With DFT-r2SCAN, we obtain for HfSnS2Se2 in Imm2 an average volume per atom of 25.3 Å3/atom.
Calculations on monoclinic Mg$_{2}$Si$_{2}$PSb$_{3}$ in C2 with DFT-PBEsol yield a calculated minimum direct band gap of 0.721 eV.
With DFT-r2SCAN, we obtain for cubic LaPdSb in F$\bar{4}$3m a calculated minimum direct band gap of 1.062 eV.
With DFT-PBEsol, we obtain for tetragonal SrMg$_{2}$SnSi in I4mm a wavenumber of the lowest-lying optical phonon at the Brillouin zone centre (negative if imaginary) of 72.70 cm^-1, a phonon contribution to the basal-plane electrical resistivity at 300 K of 47.72 μΩ-cm, a phonon-limited resistivity along the c axis at 300 K of 44.32 μΩ-cm, an electron-phonon coupling strength λ of 0.398 and an average distance an electron travels between collisions at 300 K of 6.801 nm.